DFT results

SrMg2Ir4Si4 (#121), pressure: 5 GPa / MS0 / atomic volume: 17.2 Å³ per atom
HfTiZr2Se2Te6 (#1) / rVV10 / atomic volume: 29.3 Å³ per atom
Cu2MgCl4 (#39), pressure: 2 GPa / DFT (PBEsol) / atomic volume: 20.1 Å³ per atom
Au7Ag (#225) / PET-OMat-S (machine-learned potential) / atomic volume: 17.9 Å³ per atom
AgLi2IrH6 (#164), (0001) plane strained biaxially by -0.5% / HSE06 hybrid DFT / atomic volume: 10.7 Å³ per atom
MgHf2Ni4Al (#162) / r2SCAN meta-GGA / atomic volume: 14.5 Å³ per atom
GaAl4AsSb4 (R3m) / r2SCAN meta-GGA / atomic volume: 28.2 Å³ per atom
Cs3RuO4 (#139) / DFT (PBEsol) / atomic volume: 22.0 Å³ per atom
NbRuCoAl (Pmmm) / HSE06 hybrid DFT / atomic volume: 14.1 Å³ per atom
Zn2AgS4 (#227) / r2SCAN meta-GGA / atomic volume: 19.2 Å³ per atom
LaRuSn (#129) / r2SCAN+rVV10 / atomic volume: 24.9 Å³ per atom
Mg4HgS5 (#166) / DFT (PBEsol) / atomic volume: 18.1 Å³ per atom